Calculated properties

formula	case	method	remark	result
wurtzite AlN doped with 16.7% Gd on the cation sites	(0001)-oriented film at -3% biaxial strain, single Al40Gd8N48 special quasirandom structure, monodomain	DFT (r2SCAN)	the same calculation in r2SCAN+rVV10 missed its lab check	d33,f along the film normal 2.67 pm/V
Pca2_1 Hf0.5Zr0.5O2 (101) slab in vacuum (8 cation layers)	polar direction c, Hf/Zr/Hf/Zr plane sequence, each surface loses 1 O and gains as many NH per 37 Å² cell	HSE06 on r2SCAN+rVV10 geometries	not checked against measurements; sensitive to the arrangement of H; the k-mesh can miss a band edge	ionisation energy of the positively polarised face 5.22 eV; E_vac − E_VBM at the negative polar surface 6.91 eV; electron affinity χ of the positively poled surface 1.36 eV; E_vac − E_CBM at the negative polar face 3.05 eV; theoretical band gap (counting any surface states) 3.86 eV
180° domain wall on (010) in ferroelectric orthorhombic Pca2_1 HfO2 with Si substituted for Hf at the wall	locally Pbca wall with tetragonal-mode reversal but no polar-layer shift, one q = 0 defect per 53 Å² of wall, located at (0, 0, 0) in the non-polar parent cell	LDA on r2SCAN+rVV10 geometries	not checked against measurements	defect–domain-wall binding energy (positive = attractive) 0.011 eV; magnitude of the defect energy difference between the two domains 0.000 eV
diamond cubic silicon	pair made of a Sb substitutional and an As substitutional, charge 0, atom: Sb with 3 Si at 2.56 to 2.57 Å and 1 As at 3.26 Å, part of the defect	PBEsol ΔSCF on r2SCAN geometries	such values missed their lab check, which had only other elements; one k-point can split like atoms by about 0.3 eV	Sb 3d BE shift referenced to the antimony-on-silicon defect with charge +1 -1.02 eV
model native oxide of Cu: Cu2O(100), bridging OH coverage 5.6 per nm²	reaction Ru(C6H6)(chd) → Ru(C6H6)* + chd (Ru(C6H6)(chd) = (benzene)(1,3-cyclohexadiene)ruthenium), A = 1.43 nm² per cell	optB88-vdW//r2SCAN+rVV10	r2SCAN+rVV10 missed its lab check on barriers; a lower path may exist; from a constrained structure, not a true saddle	surface reaction barrier starting from the adsorbed state 2.59 eV; transition-state energy referenced to the reactants at infinite separation 1.62 eV
[Ta(C2O4)(OH)3(H2O)] species in an aqueous medium	distorted octahedral, singlet, ligand bound by 2 carboxyl O; ligand, in any protonation state: oxalate	B3LYP-D4/C-PCM with no outer waters	-	maximum harmonic frequency ω_max 3815 cm⁻¹
low-density a-InGaZnO4 (ρ = 5.24 g/cm³)	Ga atom (neighbours O at 1.83, 1.86 and 1.96 Å; H at 1.55 Å; nearest metal Ga at 3.06 Å; 1.55 Å from the defect) at an O vacancy holding one H (charge -1; as H on metal; the missing O was bonded to 2 Ga and 1 Zn; nearest metals Ga at 2.0 Å, Ga at 2.2 Å, In at 2.6 Å, Zn at 2.6 Å and Ga at 3.3 Å)	LAK on r2SCAN geometries	such values missed their lab check; a learned potential made the glass; it may ionize in a larger cell; metals trap two of the electrons, and in HSE06 such forms are almost never as stable as charge +1	⁷¹Ga NMR quadrupolar coupling parameter C_Q -25.6 MHz; electric field gradient asymmetry parameter 0.75
m-HfO2(-111) chlorinated to 9.2 Cl per nm²	ligand transfer Cl* + HCOOH → HCOO* + HCl, which hands HCOO to a top Hf atom (originally bonded to 4 O and 3 Cl), surface area of 1.31 nm² per cell	RPBE//r2SCAN+rVV10	r2SCAN+rVV10 missed its lab check on barriers; a lower path may exist; includes a rearrangement after desorption; includes the strain of a crowded layer	max_(i<j) (Ej − Ei) along the reaction path, including desorption 1.19 eV